First-principles data

compound	space group	functional	number of electrons in occupied 4d states per Zr atom	Zr 4d-band center vs. E$_F$ (occupied states) [eV]	number of electrons in occupied 5d states per W atom	W 5d-band center vs. E$_F$ (occupied states) [eV]	number of electrons in occupied 3d states per Cr atom	Cr 3d-band center vs. E$_F$ (occupied states) [eV]
ZrWCr intermetallic	Imma	r2SCAN	3.0	-1.68	5.0	-2.17	5.1	-1.79